Crystal  Space group  Case  Functional  Result
L10 NiZn  -  +3% biaxial strain in the (001) plane  PET-MAD-S 1.6 (machine-learned potential)  energy relative to the unstrained cell 4.162 meV/atom; mean in-plane stress, positive in tension 1.403 GPa
Cd3Zn2O5  R-3m  +2% uniaxial strain along [0001]  DFT-PBE  energy relative to the unstrained cell 2.434 meV/atom; uniaxial stress, positive in tension 3.249 GPa
RbYS2  R-3m  -2% biaxial strain in the (11-20) plane  DFT-PBE  energy relative to the unstrained cell 6.763 meV/atom; mean in-plane stress, positive in tension -1.957 GPa
TaNbCN  P3m1, No. 156  -1.2% biaxial strain in the (11-20) plane  PET-OMat-S (machine-learned potential)  energy relative to the unstrained cell 3.040 meV/atom; mean in-plane stress, positive in tension -2.914 GPa
InGa2As2Sb  P3m1  +2.4% uniaxial strain along [1-100]  DFT-PBEsol  energy relative to the unstrained cell 3.443 meV/atom; uniaxial stress, positive in tension 1.711 GPa
CdZn2S2Se  P3m1, No. 156  -2.4% biaxial strain in the (0001) plane  MACE-MPA-0+D3(BJ) (machine-learned potential)  energy relative to the unstrained cell 8.935 meV/atom; mean in-plane stress, positive in tension -2.767 GPa
SnPbSe2  R-3m, No. 166  -2.4% biaxial strain in the (10-10) plane  DFT-PBE  energy relative to the unstrained cell 8.813 meV/atom; mean in-plane stress, positive in tension -2.109 GPa
MnFe2Co  R-3m, No. 166  -2% uniaxial strain along [11-20]  MEAM (force field)  energy relative to the unstrained cell 2.498 meV/atom; uniaxial stress, positive in tension -3.557 GPa
cubic SrTiO3  Pm-3m, No. 221  +4.5% biaxial strain in the (001) plane, other dimensions held  DFT-PBE  energy relative to the unstrained cell 54.79 meV/atom; mean in-plane stress, positive in tension 14.20 GPa
Fe2CoNi  P4mm, No. 99  +0.75% uniaxial strain along [100]  MACE-MPA-0 (machine-learned potential)  energy relative to the unstrained cell 0.262 meV/atom; uniaxial stress, positive in tension 0.902 GPa
zinc-blende CdS  F-43m, No. 216  +0.75% biaxial strain in the (111) plane  DFT-PBEsol  energy relative to the unstrained cell 0.646 meV/atom; mean in-plane stress, positive in tension 0.754 GPa
SrMgSe2  R-3m, No. 166  +1.5% biaxial strain in the (0001) plane  PBEsol+D3  energy relative to the unstrained cell 3.566 meV/atom; mean in-plane stress, positive in tension 1.457 GPa